Calculated properties

HSE06 predicts that an Ir-for-Rh substitution in C15 YbRh$_2$ (1-in-16 replacement) has an average DOS within approximately ±0.4 eV of the Fermi level of 1.324 states/eV per atom, a DOS spin polarization near E$_F$ of -13.17 % and a largest single-site spin moment (m$_{max}$) of 0.206 μB.

LDA predicts that a sheet of ThOHCl (R-3m) (3 layers) has a computed electronic band gap of 3.64 eV.